{"formula": "RuCoNiSi6", "sg": "Imm2", "xc": "DFT-PBEsol", "formation enthalpy [eV atom⁻¹]": -0.48}